Calculated properties

According to DFT-HSE06, interstitial Pt in wurtzite GaN [P63mc] (charge +1, spin 1/2, about C1 symmetry, nucleus: Ga with 4 N at 1.90 to 1.95 Å, 3.63 Å from the atom with the most spin) (remark: the isotropic part lacks core polarization) has a ⁶⁹Ga principal hyperfine coupling constant (smallest in magnitude) of -20.9 MHz, an intermediate-magnitude principal value of the ⁶⁹Ga hyperfine tensor of -24.0 MHz and a largest-magnitude principal value of the ⁶⁹Ga hyperfine tensor of -25.1 MHz. At the DFT-HSE06 level, S on O's site in β-Ga2O3 [C2/m] (charge +1, spin 1/2, on the O site with 3 Ga at a mean 1.91 Å, about C1 symmetry, nucleus: Ga with 6 O at 1.92 to 2.06 Å, 3.25 Å from the atom with the most spin) (remark: this charge is never the stable one; the isotropic part lacks core polarization) shows a ⁶⁹Ga principal hyperfine coupling constant (smallest in magnitude) of -22.4 MHz, an intermediate-magnitude principal value of the ⁶⁹Ga hyperfine tensor of -23.1 MHz and a largest-magnitude principal value of the ⁶⁹Ga hyperfine tensor of -23.9 MHz.